1. As_Al near the Al₂O₃/cation-terminated In₀.₅Ga₀.₅As(001) interface, 1.5 Å into the amorphous Al2O3 from interface 1, the upper cation-terminated (001) face of In0.5Ga0.5As against Al2O3, at a site bonded to 4 O, Fermi level at the VBM of In0.5Ga0.5As, against grey As and fcc Al: hybrid DFT (HSE06) (remark: one site in one model; a hybrid's energy for a metal is a doubtful reference; not checked against measurements) E_form(q = 0) 4.00 eV
2. wurtzite GaN with 16.7% Ca and 16.7% Ti on the cation sublattice, (0001) film, +2% biaxial strain, Ga₃₂Ca₈Ti₈N₄₈ SQS cell, homogeneous polarization switching via the h-BN-like structure: r2SCAN+rVV10 (remark: this method missed its lab check; real films switch at far lower fields) intrinsic switching field from the maximum slope of the energy path, forward 23.3 MV/cm, Ec,int from the path's maximum slope, backward direction 22.8 MV/cm
3. the reaction CH3OH* → CH3* + OH* on Rh(211) precovered with 1.7 (EtCp) per nm², 1.78 nm² cell: RPBE//rev-vdW-DF2 (remark: a lower path, on which other bonds change too, may exist; the clean surface's cell may differ in width) ETS(covered) − ETS(clean), both relative to the gas phase 0.29 eV
4. a-InGaZnO₄ (low density, 5.24 g/cc), O atom (bonded to 1 In, 1 Ga and 1 Zn; 3.07 Å from the defect) at an O vacancy with one H 2.6 Å away (charge -1; as H on metal; the missing O was bonded to 2 In and 2 Zn; the metals nearest to the vacant site are In at 1.6 Å, In at 2.0 Å, Zn at 2.2 Å, Zn at 2.3 Å and Ga at 3.4 Å): DFT (r2SCAN) (remark: such values missed their lab check; a learned potential made the glass; metals trap two of the electrons, and in HSE06 such forms are almost never as stable as charge +1) oxygen-17 quadrupolar coupling C_Q -4.64 MHz, quadrupole asymmetry parameter η 0.70
5. single added water, H₂O or 2OH, in amorphous Ga–Zn–O (Ga:Zn = 1:2 at.), at a site beside a void where it rests at charge 0 as two hydroxyls, with O bonded to Ga at 1.98 Å, Zn at 2.06 Å, Zn at 2.11 Å, and O bonded to Zn at 2.03 Å, Zn at 2.08 Å, Zn at 2.09 Å: DD-PBE0 (remark: a learned potential made the glass; not checked against measurements, and a related check on crystals missed; one site in one model) energy of the hydroxyl pair with respect to the undissociated molecule -0.54 eV
6. BAs (boron arsenide) (space group F4̄3m), constant hydrostatic P = 4 GPa, tension ∥ [100], other σij relaxed, σ and ε referenced to the state under P alone: DFT (r2SCAN) Cauchy stress at 1% tensile strain 2.77 GPa, Cauchy stress at 2.5% tensile strain 6.90 GPa, Cauchy stress at 5% tensile strain 13.8 GPa, Cauchy stress at 7.5% tensile strain 20.5 GPa, Cauchy stress at 10% tensile strain 26.9 GPa, Cauchy stress at 12.5% tensile strain 33.0 GPa
7. Nb at the Σ3 (112)[1-10] symmetric tilt grain boundary in fcc Cu, one solute atom per 0.63 nm²: RPBE (remark: the same calculation in r2SCAN missed its lab check) E_seg,min (from a bulk Cu substitutional site, negative if bound) -0.26 eV
8. Si(001)-(2×1) slab with the remaining surface sites passivated by hydrogen, band of the antisymmetric Si-H stretch of SiH3 bonded to Si (2 modes per cell) at the reacting site after the step SiH3Cl(g) → SiH3* + Cl* (at the two atoms of one dimer (bare Si and bare Si)), slab model with a cell area of 2.4 nm²: r2SCAN+rVV10 (remark: the product may have lower forms) intensity-weighted ⟨ν̃_harm⟩ 2216 1/cm, anharmonic wavenumber estimated from a Morse potential 2139 1/cm, harmonic band position after H → D exchange 1601 1/cm
9. amorphous SiO₂ with 4.1 OH groups/nm², F atom (bonded to Si of the surface) of adsorbed atomic F, adsorbed at a surface density of 0.69 × 10¹⁴ per cm²: HSE06 ΔSCF on r2SCAN+rVV10 geometries (remark: its lab check passed, but had no case like this; one small patch, and a learned potential made the glass; the surface is metastable, as it has a lower form; a bond of the surface opens) EB(F 1s) (adsorbate-free surface E_vac = 0, calibrated to one experimental line) 692.97 eV
10. the reaction SiBr2I2* → SiBr2I* + I* on Si-terminated Mo5Si3(110): optB88-vdW//rev-vdW-DF2 (remark: the same calculation in rev-vdW-DF2 missed its lab check; a much lower path may exist; DFT didn't follow the whole path) ETS − EIS, with the adsorbed reactant as initial state 1.56 eV, apparent activation barrier, referenced to the gas-phase reactant -0.88 eV
11. RhSi (rhodium silicide) (space group Pnma), Ru diffusion via vacancies, substitutional on the Rh site, paired with a Rh vacancy, b < a < c setting, chemical potentials limited by the elemental phases or spontaneous vacancy formation, competing compounds neglected: PBEsol on r2SCAN geometries (remark: the same calculation in r2SCAN missed its lab check; diffusion in real samples may be far faster) diffusion activation energy at the equilibrium vacancy concentration under Rh-rich conditions 5.72 eV, diffusion activation energy at the equilibrium vacancy concentration under Si-rich conditions 3.95 eV
12. amorphous phase of In-Ga-Zn-O with 3:2:1 cation stoichiometry, O atom (neighbours In at 2.23 Å (which has 5 O), In at 2.24 Å (6 O), In at 2.28 Å (6 O), In at 2.33 Å (5 O)), non-defective cell, melt-quench realization 1, spectrum broadened by 1 eV, photon energies calibrated using the experimental ZnO peak: r2SCAN with half a core hole (remark: not checked against measurements; a learned potential made the glass) maximum cross-section σ_max of the 1st of 3 O K-edge absorption peaks 1.09 Mb, O K-edge absorption cross section at the 2nd of 3 peaks 1.23 Mb, oxygen K-edge X-ray absorption cross section at peak 3 of 3 0.42 Mb